transition-state theory on r²SCAN+rVV10 (no better than guessing on published processes) run on clean Ru(0001) surface versus an a-SiO2 surface with 4.1 OH groups per nm², initial uptake of tricarbonyl(trimethylenemethane)ruthenium after the inhibitor iodoethane (100 Pa; a full layer wherever it stays), precursor at 10 Pa (remark: this method missed its lab check on sticking probabilities; first steps on ideal surfaces, not a film's selectivity; one patch of a glass that a learned potential made; the limits are for a further step that takes 1 s or no time; the reference surface relaxed to a lower form; the slab has a lower form; this approach missed its lab check on selectivity; uptake on Ru(0001) is rough) finished: lower bound on log10(r_uptake on Ru(0001) / r_uptake on SiO2) at 250 °C = -3.1, lower bound on log10(r_uptake on Ru(0001) / r_uptake on SiO2) at 350 °C = -2.4, upper limit of the common logarithm of the uptake rate on Ru(0001) divided by that on SiO2, 250 °C = -1.6, upper limit of the common logarithm of the uptake rate on Ru(0001) divided by that on SiO2, 350 °C = 0.9